- CdMg8Na7OF23(101) (#6): r2SCAN+rVV10 γ_surf 0.8 J m⁻²
- Sr3Hf2O7 (Ccce): G0W0@r2SCAN calculated electronic energy gap Eg in the G0W0 approximation 6.32 eV
- Pd4LaB(001) (#62): DFT-r2SCAN γ_surf 1.3 J m⁻²
- MgB2C2(100) (#60): DFT-PBEsol γ_surf 1.5 J m⁻²
- TaSe (#166): r2SCAN+rVV10 net magnetic moment μ 0.0 Bohr magnetons per atom
- IrAl5Ga2O12 (#146): DFT-HSE06 calculated minimum direct band gap 4.43 eV, calculated energy gap including spin-orbit interaction 4.04 eV, D_calc 6.03 g/cc
- KZr3O2N2 (P63/mmc), (0001) surface: DFT-r2SCAN workfunction 2.8 eV
- Ag7CmTiV7O8F32 (P1): DFT-r2SCAN V/N 13 Å³ per atom
- Ta3AcO9 (#62): DFT-r2SCAN ΔHf -3.3 eV/atom
- Ta3YN6 (#11): DFT-r2SCAN V/N 11 Å³ per atom
- β-YF3-type lutetium(III) fluoride: DFT-r2SCAN Wulff-averaged surface energy 0.69 J m⁻², surface area fraction of the dominant form on the equilibrium crystal shape 44 %, flatness of the crystal's equilibrium form 1.06, equilibrium crystal shape (ECS) elongation 1.25, Wulff crystal sphericity 0.88, formation energy ΔEf for a 5 nm crystallite -4.324 eV/atom
- W2AlO6 (#136): SCAN D_calc 8.90 g/cc, DOS(EF) 0.30 per eV per atom
- RhSiP (#31): DFT-r2SCAN net magnetic moment μ 0.0 Bohr magnetons per atom
- Mg3YCaLiN4 (#1): r2SCAN+rVV10 calculated minimum direct band gap 2.63 eV
- Rb2LuScO4 (C2/m): DFT-HSE06 calculated band-gap energy 4.9 eV
- ZnRhSb (#216): DFT-r2SCAN modulus of rigidity (G) 23 GPa, E 66 GPa
- TaCe6N8(100) (#225): DFT-r2SCAN γ_surf 0.8 J m⁻²
- AgLi2AsS4 (#82): r2SCAN+rVV10 V/N 21 Å³ per atom
- GaTeI(010) (#58): r2SCAN+D4 valence band maximum below the vacuum level 6.0 eV
- Be2SnSiAs4 (I-4), (213) surface: DFT-r2SCAN (remark: may be polar) γ_surf 1.0 J m⁻²
- TlPd3O4 (Fm-3m): DFT-r2SCAN D_calc 8.77 g/cc, energy relative to the most stable decomposition products -94 meV per atom, E_coh per atom 3.95 eV/atom [lab value: density = 8.83 g/cm³ (cubic, calculated from lattice constant, X-ray density)]
- Cu2CaNa2Si2Se6 (#5): derived from HSE06, and from the study of doping limits (r2SCAN+rVV10, against HSE06's band edges) energy span from the hole-doping limit to the electron-doping limit 0.61 eV
- LiW8Si16N32 (Cm): DFT-r2SCAN D_calc 6.36 g/cc, energy relative to the most stable decomposition products 39 meV per atom, E_coh per atom 6.22 eV/atom, DOS(EF) 0.09 per eV per atom
- strontium dodecaaluminate (SrAl12O19) (#194): DFT-r2SCAN electronic part of the relative permittivity at the r²SCAN level 3.09
- Tl2ThI6 (C2/c), Te on I's site: the study of a defect in DD-RSH-CAM (with r2SCAN+rVV10's lattice and size correction) DD-RSH-CAM donor ionization energy 1.83 eV, acceptor charge transition level (CTL) of the defect above EV in DD-RSH-CAM 1.50 eV, DD-RSH-CAM energy separation between the deepest defect level and the nearer of the VBM and CBM 1.50 eV
- Ni2LuO5 (#55): r2SCAN+U net magnetic moment μ 0.0 Bohr magnetons per atom
- CaSrBaH4F2(102) (#107): DFT-r2SCAN γ_surf 0.4 J m⁻²
- C49 titanium digermanide: DFT (LDA) modulus of rigidity (G) 88 GPa, E 214 GPa
- VCsF3 (#166): r2SCAN+U net magnetic moment μ 0.0 Bohr magnetons per atom
- zinc-blende aluminum monophosphide(110) (#216): DFT-r2SCAN γ_surf 1.0 J m⁻²
- LuY2Ni (Pnma), (010) surface: RPBE (remark: on (010), C next to Y, H to Lu and Y) dissociative chemisorption energy of CH4 with fragments on neighbouring sites at the RPBE level -0.86 eV
- Ti24CsO6N21 (#12): DFT-r2SCAN net magnetic moment μ 0.0 Bohr magnetons per atom